{"compound": "lithium ruthenate", "space_group": "No. 15", "system": "C2 order with 56% unlike pairs", "method": "SOGGA11", "remark": "doubtful: it includes the strain energy of another functional's geometry", "heat of formation [eV atom⁻¹]": -1.28}
{"compound": "MgIn2SiN4", "space_group": "I-42m", "system": "+2.4% biaxial strain in the (001) plane", "method": "GGA-PBEsol", "hole eff. mass (directional harmonic avg.) [m_0]": 0.843, "strain energy [meV atom⁻¹]": 6.662, "⟨σ_∥⟩ (tension positive) [GPa]": 3.419}